Simulation summary

At the DFT-PBEsol level, CdAl$_{4}$P$_{4}$Te (R3m, #160) (-1% [11-20] uniaxial strain) shows a volume of 22.5 Å³/atom.

According to DFT-PBEsol, Zr$_{4}$CP$_{3}$ (Pm-3m, #221) has a transverse speed of sound in a polycrystal of 4.177 km/s and an elastic Debye temperature of 539.1 K.